DFT results

Within r²SCAN, the (0001) surface of Hf2Pb2N in P-3m1 (remark: on (0001), next to Pb) is found to have a dissociative adsorption barrier of gas-phase H2 (r2SCAN) of 2.19 eV, an energy of the H2 dissociation transition state with the r2SCAN functional of 2.19 eV and a r2SCAN final-state (FS) energy of H2 split into neighbouring adsorbates of 2.05 eV. Within r²SCAN, the (001) surface plane of Ti9Zn6Sn2N6 in P-1 (remark: on (001), nearest to Sn and Zn) is found to have a dissociative adsorption barrier of gas-phase H2 (r2SCAN) of 1.18 eV and an energy of the H2 dissociation transition state with the r2SCAN functional of 1.18 eV. The (100) surface plane of orthorhombic SrZrO3 in Pnma was studied in r²SCAN (remark: on (100), nearest to O), where its dissociative adsorption barrier of gas-phase H2 (r2SCAN) equals 0.13 eV, its kinetic barrier to dissociation of surface-bound H2 with the r2SCAN meta-GGA equals 0.25 eV and its energy of the H2 dissociation transition state with the r2SCAN functional equals 0.13 eV. The (011) surface plane of RhCdSn in Fddd was studied in r²SCAN (remark: on (011), with the saddle 0.39 eV below the gas), where its dissociative adsorption barrier of gas-phase H2 (r2SCAN) equals 0 eV. Within r²SCAN, the (001) surface plane of Ca4YO5 in I4/mmm (remark: on the second side of (001), next to Ca) is found to have a dissociative adsorption barrier of gas-phase H2 (r2SCAN) of 0.44 eV, an energy of the H2 dissociation transition state with the r2SCAN functional of 0.44 eV and a r2SCAN final-state (FS) energy of H2 split into neighbouring adsorbates of -1.28 eV. The (151) surface of Pt3Cu6Ge in Cmmm was studied in the study of a molecule's splitting in DFT (r2SCAN, on a path from the gas that only a learned potential relaxed) (remark: on (151)), where its dissociative adsorption barrier of gas-phase H2 (r2SCAN) equals 0 eV. Within r²SCAN, the (112) surface of Y3MgONSe3 in P21/m (remark: on (112), next to N and Y) is found to have a dissociative adsorption barrier of gas-phase H2 (r2SCAN) of 0.04 eV, a kinetic barrier to dissociation of surface-bound H2 with the r2SCAN meta-GGA of 0.20 eV, an energy of the H2 dissociation transition state with the r2SCAN functional of 0.04 eV and a r2SCAN final-state (FS) energy of H2 split into neighbouring adsorbates of -0.64 eV. The (100) surface plane of Sr2TaN3 in Cmc21 was studied in r²SCAN (remark: on (100), with the saddle 0.11 eV below the gas), where its dissociative adsorption barrier of gas-phase H2 (r2SCAN) equals 0 eV. Within r²SCAN, the (010) surface plane of NaScSiO4 in Pnma (remark: on (010), next to Na, O and Sc) is found to have a dissociative adsorption barrier of gas-phase H2 (r2SCAN) of 0.2 eV, a kinetic barrier to dissociation of surface-bound H2 with the r2SCAN meta-GGA of 0.35 eV, an energy of the H2 dissociation transition state with the r2SCAN functional of 0.20 eV and a r2SCAN final-state (FS) energy of H2 split into neighbouring adsorbates of 0.07 eV. The (100) surface plane of Ag2Nb3AsS6 in Amm2 was studied in r²SCAN (remark: on the Ag2As side of (100), nearest to Ag and As), where its dissociative adsorption barrier of gas-phase H2 (r2SCAN) equals 0.99 eV, its r2SCAN final-state (FS) energy of H2 split into neighbouring adsorbates equals 0.45 eV and its energy of the H2 dissociation transition state with the r2SCAN functional equals 0.99 eV. Within r²SCAN, the (0001) surface plane of Ru7RhPt2 in R3m (remark: on the first side of (0001), next to Pt) is found to have a dissociative adsorption barrier of gas-phase H2 (r2SCAN) of 0.11 eV, an energy of the H2 dissociation transition state with the r2SCAN functional of 0.11 eV and a r2SCAN final-state (FS) energy of H2 split into neighbouring adsorbates of -0.42 eV. Within r²SCAN, the (100) surface plane of Ba4Nb2O9 in P2/c (remark: on (100), next to Ba and O) is found to have a dissociative adsorption barrier of gas-phase H2 (r2SCAN) of 0.35 eV, a kinetic barrier to dissociation of surface-bound H2 with the r2SCAN meta-GGA of 0.47 eV and an energy of the H2 dissociation transition state with the r2SCAN functional of 0.35 eV.